DFT results

Calculations on NaMnVF6 [P312, no. 149] with MACE-MPA-0 (machine-learned potential) (remark: without LO-TO splitting) yield a highest Γ-point phonon frequency of 485 cm⁻¹. With DFT-PBEsol, we obtain for LaNi2S4 [I4_1/a, no. 88] (spins ferromagnetic) an enthalpy of formation of -0.95 eV per atom.